Simulation summary

mBJ predicts that the point defect Ta_W in monoclinic Ca1 O4 W1 (space group C2/c, #15) (1/4 substitution) has a total spin magnetic moment of the cell of 1 Bohr magnetons and a highest spin moment of any atom of 0.412 Bohr magnetons.

HSE06 hybrid DFT gives the point defect P_S in orthorhombic Ag1 H1 S1 (space group Ama2, #40) (1/8 substitution) a calculated widest band gap in the vicinity of the Fermi level of 1.443 eV and a calculated energy gap between occupied and unoccupied states of 0.000 eV.

r2SCAN meta-GGA predicts that the point defect Sb_Si (site 2 of 2) in tetragonal Ba1 Mg2 Si2 Sr1 (space group P4mm, #99) (1/16 substitution) has a lattice parameter a of 4.615 Å, a cell parameter along the c axis of 7.699 Å, an average distance from the impurity site to the 4 nearest atoms of 2.978 Å and a lattice volume change on a per-atom basis of 0.722 %.

HSE06 hybrid DFT gives Mg substituting for Sn in pyrite-type SnO2 (space group Pa-3) (1 in 16) (remark: doubtful: it includes the strain energy of another functional's geometry) a substitution energy of 3.0 eV.

DFT-LDA gives the (001) face of orthorhombic V3 W1 (space group Cmcm, #63) (d_slab = 8.5 Å) (remark: doubtful: it includes the strain energy of another functional's geometry) a surface energy per unit area of 3.1 J/m².

DFT (PBEsol) predicts that the (010) face of monoclinic Al1 As2 In2 Sb1 (space group Cm, #8) (d_slab = 6.5 Å) has an electron affinity (EA) of 4.7 eV.

OFR2 gives Cd substituting for Al (site 2 of 2) in La9Al3N2 (space group P-3m1) (1 in 6) (remark: doubtful: it includes the strain energy of another functional's geometry) a substitution energy of 0.2 eV.

DFT-LDA gives Zr3S5Te (space group P31m) (remark: doubtful: it includes the strain energy of another functional's geometry) an E_form of -1.5 eV/atom.

HSE06+D3 predicts that a 2D form of monoclinic Hf2 Pt2 S3 Se5 (space group Cm, #8) (2L) (remark: doubtful) has an E_vac − E_VBM of 5.9 eV.

DFT (PBEsol) gives tetragonal Co1 Cu1 Mn2 Se4 (space group P-42m, #111) (remark: doubtful) a ρ of 5.384 g/cm^3, a mean distance to the closest neighbouring atom of 2.376 Å, a lattice parameter a of 5.518 Å, a cell parameter along the c axis of 5.552 Å, a mean interatomic distance between copper and its 4 nearest neighbouring atoms of 2.376 Å and a mean interatomic distance between manganese and its 4 nearest neighbouring atoms of 2.392 Å.

DFT-LDA predicts that the (110) face of tetragonal Al1 Pt1 Ru1 Ti1 (space group P4mm, #99) (d_slab = 11.1 Å) has a density of states within about 0.2 eV of the Fermi energy of 0.396 states/eV per atom.

r2SCAN meta-GGA gives the (110) surface of Sc4PtIn3 (space group P4/mmm) (9.1 Å film) a mean distance to the closest neighbouring atom of 2.958 Å, an extent of the slab's atomic coordinates along the surface normal of 7.057 Å and a shortest interatomic distance d_min of 2.629 Å.

HSE06 hybrid DFT gives the (010) face of monoclinic Cs2 F4 O2 Os1 (space group C2/m, #12) (d_slab = 12.6 Å) an E_vac − E_VBM of 6.1 eV.

r2SCAN meta-GGA gives the point defect Se_N (next to 1 Al and 3 Ga) in trigonal Al1 Ga3 N2 P2 (space group P3m1, #156) (1/8 substitution) a substitution energy of 0.6 eV.

r2SCAN meta-GGA predicts that the (110) surface of Y3Cu (space group P4/mmm) (4.9 Å film) has a surface energy per unit area of 0.9 J/m².

r2SCAN meta-GGA predicts that a slab cut parallel to the (10-10) plane of Br3 Rb1 V1 (~13 Å thick, outermost Rb replaced by Cs) has an E_vac − E_VBM of 3.1 eV.